DFT results

Co2YGe2 (100) in P4/nmm, No. 129 (8.0 Å film) was studied in SG4, where its density of states within about 0.2 eV of the Fermi level equals 0.725 states/eV per atom.